crystal	symmetry	system	method	remark	result
4H-SiC	-	As-H pair (As_Si–H_i), Si_h site, net magnetic moment 0 μB at q = +2 and 1 μB at q = +1, not the lowest-energy form but a metastable one at q = +1	DD-r2SCAN + one-dimensional multiphonon theory with HSE06 coupling	one charge is never the lowest (negative U); the pair isn't bound at some charges; one vibration describes it poorly; from an extrapolated curve; near or past the s-wave limit, so it only shows fast capture; such values missed their lab check badly, and real capture can be far faster	direct MPE electron capture cross section at room temperature (initial charge +2) 1.4e-13 cm²
baddeleyite (ZrO2)	-	Pd at the Zr position (Pd_Zr), total spin moment of 1 μB in the -1 charge state and 0 μB in the -2 charge state, with a metastable structure in the -1 charge state	r2SCAN + one-dimensional multiphonon theory with HSE06 coupling	the carrier changes its orbital on the way; the host also self-traps holes; from an extrapolated curve; other routes probably dominate; such values missed their lab check badly, and real capture can be far faster	hole capture cross-section σp at room temperature via direct multiphonon emission, defect charge q = -2 before capture 4.2e-15 cm²
diamond cubic Si	Fd-3m	Ge on Si's site next to interstitial Cu, net spin 0 μB at charge +1 and 1 μB at charge 0	HSE06 + one-dimensional multiphonon theory	depends on the cell's size; from an extrapolated curve; other routes probably dominate; such values missed their lab check badly, and real capture can be far faster	direct MPE electron capture cross section at room temperature (initial charge +1) 6.4e-15 cm²; direct MPE electron capture cross section at 150 K (initial charge +1) 8.7e-15 cm²; direct MPE electron capture cross section at 450 K (initial charge +1) 6.1e-15 cm²; nonradiative electron capture coefficient at room temperature, direct multiphonon emission, for a center initially in charge state +1 1.3e-07 cm³/s; activation energy of the electron capture cross-section near 300 K, charge state +1 -0.01 eV
monoclinic Ga2O3	-	Mg-vacancy pair (Mg_Ga–V_Ga), on Ga bonded to 4 O at 1.84 Å on average and Ga bonded to 4 O at 1.84 Å on average, magnetization 2 μB per cell at charge +2 and 1 μB per cell at charge +1	HISS + one-dimensional multiphonon theory with HSE06 coupling	the same atoms are lower as another defect; the host also self-traps holes; the repulsion is overstated; such values missed their lab check badly, and real capture can be far faster	hole capture cross-section σp at room temperature via direct multiphonon emission, defect charge q = +1 before capture 2.6e-20 cm²
theta-Al2O3	C2/m	Al vacancy (V_Al), Al sublattice position coordinated by 4 O atoms, mean separation 1.77 Å, total spin magnetization 2 μB (charge state -1), 1 μB (charge state -2), metastable state of the -1 defect	r2SCAN + one-dimensional multiphonon theory with HSE06 coupling	from an extrapolated curve; near or past the s-wave limit, so it only shows fast capture; depends on where the coupling is taken; such values missed their lab check badly, and real capture can be far faster	hole capture cross-section σp at room temperature via direct multiphonon emission, defect charge q = -2 before capture 1.5e-12 cm²